{"compound": "(50-54) twin boundary in WC-type TaN", "method": "DFT (r2SCAN)", "remark": "a lower structure may exist", "distance of closest approach between N atoms [angstrom]": 2.58, "shortest N-Ta distance [angstrom]": 2.00, "distance of closest approach between Ta atoms [angstrom]": 2.81}
{"compound": "the Σ3 (22-1)/(001)[1-10] asymmetric tilt grain boundary in rock-salt ZrN", "method": "DFT (r2SCAN)", "remark": "a lower structure may exist", "minimum N-N internuclear distance [angstrom]": 2.79, "minimum N-Zr distance [angstrom]": 2.15, "minimum Zr-Zr internuclear distance [angstrom]": 3.05}
{"compound": "Σ3 (771)/(113)[1-10] asymmetric tilt grain boundary in rock-salt TiN", "method": "DFT (r2SCAN)", "minimum N-N internuclear distance [angstrom]": 2.57, "minimum N-Ti distance [angstrom]": 1.97, "minimum Ti-Ti internuclear distance [angstrom]": 2.88}
{"compound": "anti-bixbyite Zn₃N₂", "method": "rev-vdW-DF2", "closest N–N separation [angstrom]": 3.333, "minimum N-Zn distance [angstrom]": 2.000, "closest Zn–Zn separation [angstrom]": 2.712}